{"compound": "reaction Rh(CH₂CCH₂)(CO)₂* → Rh(CO)₂* + CH₂CCH₂* on Si-terminated MnP-type RhSi(011) (axes b < a < c)", "method": "harmonic transition-state theory on RPBE//rev-vdW-DF2", "log10 of the forward rate constant in s⁻¹ (200 °C)": 5.2, "log10 of the forward rate constant in s⁻¹ (300 °C)": 6.7, "log10 of the forward rate constant in s⁻¹ (400 °C)": 7.7, "log10 of the backward rate constant in s⁻¹ (300 °C, per site at unit coverages)": 5.3}
{"compound": "amorphous In-Ga-Zn-O (In:Ga:Zn = 2:2:1)", "system": "O atom (bonded to 1 Ga and 2 Zn; 3.39 Å from the defect) at interstitial H (charge -1; as H on metal; nearest metals Zn at 1.7 Å, Ga at 1.7 Å, Ga at 3.1 Å, Ga at 3.4 Å and Zn at 3.5 Å)", "method": "LAK on r2SCAN geometries", "remark": "such values missed their lab check; a learned potential made the glass; usually not the lowest form at this charge", "quadrupole coupling C_Q of ¹⁷O [MHz]": 3.53}
{"compound": "amorphous indium zinc oxide with an atomic In:Zn ratio of 5:1", "system": "O atom (bonded to 4 In; to 3 In without the defect; 2.70 Å from the defect) at an O vacancy (charge +2; the missing O was bonded to 4 In; nearest metals In at 2.1 Å, In at 2.2 Å, In at 2.4 Å, In at 2.8 Å and In at 3.6 Å)", "method": "r2SCAN", "remark": "such values missed their lab check; a learned potential made the glass", "quadrupole coupling C_Q of ¹⁷O [MHz]": 4.05, "field-gradient asymmetry η": 0.74}
{"compound": "amorphous indium gallium oxide with an atomic In:Ga ratio of 1:2", "system": "O atom (bonded to 1 In and 3 Ga; 3.70 Å from the defect) at an O vacancy holding one H (charge +1; as H on metal; the missing O was bonded to 1 In and 2 Ga; nearest metals Ga at 1.9 Å, Ga at 2.0 Å, In at 2.3 Å, In at 3.3 Å and Ga at 3.5 Å)", "method": "HSE06 on r2SCAN geometries", "remark": "such values missed their lab check; a learned potential made the glass", "quadrupole coupling C_Q of ¹⁷O [MHz]": 4.40}
{"compound": "the gas-phase reaction Ga(OMe)3 → GaH(OMe)2 + HCHO", "method": "ωB97M(2)//PBE0-D3(BJ)", "remark": "not checked against measurements", "reaction enthalpy at 298 K [kJ/mol]": 120.1}
{"compound": "clean c-TaN(100) with a distorted structure", "system": "C atom (bonded to H and 2 C, and to Ta of the surface) of intact adsorbed hexafluoroacetylacetone (enol), coverage 0.65 per nm²", "method": "RPBE ΔSCF on r2SCAN+rVV10 geometries", "remark": "its lab check passed, but had no case like this; the thin slab distorts; the surface is metastable, as it has a lower form; the slab is probably too thin, so it may be 0.4 eV off", "core-level C 1s binding energy (from the Fermi level, calibrated to one measured line) [eV]": 284.86}
{"compound": "beta-Si3N4", "space_group": "P63/m", "system": "Mg on Si's site next to a vacancy of N, in its lowest form at each charge", "method": "DD-r2SCAN", "remark": "not checked against measurements", "relaxation volume (charge -1, Fermi level at the valence band top) [Å³]": 3.2, "relaxation volume (charge -1, Fermi level at the conduction band bottom) [Å³]": 0.9, "slope of the formation energy with tensile biaxial strain in the (001) plane (charge -1, Fermi level at the valence band top) [meV/%]": 0, "slope of the formation energy with tensile strain under uniaxial stress along [100] (charge -1, Fermi level at the valence band top, minimum over orientations) [meV/%]": -64, "slope of the formation energy with tensile strain under uniaxial stress along [100] (charge -1, Fermi level at the valence band top, maximum over orientations) [meV/%]": 38}
{"compound": "β-Ga2O3", "space_group": "C2/m", "system": "Fe on Ga's site next to interstitial H, charge +1, spin 5/2, on the Ga site with 6 O at a mean 2.00 Å, about Cs symmetry, nucleus: Fe with 6 O at 1.92 to 2.16 Å, part of the defect and with the most spin", "method": "DD-PBE0 on HSE06 geometries", "net spin on the atom (in its Voronoi cell) [electrons]": 4.307}
{"compound": "copper–xenon neutral-atom pair in isolation", "system": "lowest electronic state found, positive if the Xe end is positive", "method": "scalar-relativistic r2SCAN", "dipole moment (0.7 Å apart) [D]": 1.89, "dipole moment (0.8 Å apart) [D]": 0.68, "dipole moment (0.9 Å apart) [D]": 0.93, "dipole moment (1 Å apart) [D]": 1.76, "dipole moment (1.1 Å apart) [D]": 2.28, "dipole moment (1.2 Å apart) [D]": 2.52}
{"compound": "amorphous In-Ga-Zn oxide (In:Ga:Zn = 1:1:2)", "system": "Ga atom (bonded to 4 O at 1.83 to 1.89 Å), defect-free, quenched sample 2", "method": "r2SCAN with semicore states", "remark": "such values missed their lab check; a learned potential made the glass", "quadrupole coupling C_Q of ⁷¹Ga [MHz]": 11.4}
{"compound": "F(ads) as an atomic adsorbate on Si-terminated NbSi₂(10-12)", "method": "RPBE//rev-vdW-DF2", "remark": "the same calculation in rev-vdW-DF2 missed its lab check on binding energies", "harmonic free energy of adsorption at 10 Pa (200 °C) [eV]": -3.60, "harmonic free energy of adsorption at 10 Pa (300 °C) [eV]": -3.39, "harmonic free energy of adsorption at 10 Pa (400 °C) [eV]": -3.18}
{"compound": "reaction Al(hfac)I* → Al(hfac)* + I* on Al-terminated θ-CuAl2(001)", "system": "hfac: hexafluoroacetylacetonate", "method": "harmonic transition-state theory on r2SCAN+rVV10//rev-vdW-DF2", "remark": "the same calculation in rev-vdW-DF2 missed its lab check on barriers", "log10 of the forward rate constant in s⁻¹ (200 °C)": 4.2, "log10 of the forward rate constant in s⁻¹ (300 °C)": 5.8, "log10 of the forward rate constant in s⁻¹ (400 °C)": 6.9, "log10 of the backward rate constant in s⁻¹ (300 °C, per site at unit coverages)": 9.2}